Computed values

crystal & symmetry & method & remark & net moment [μB per atom] \\
\hline
orthorhombic Pb$_{31}$CrSe$_{32}$ & Fmm2 & r²SCAN+rVV10 & the magnetic order is undecided & 0.06 \\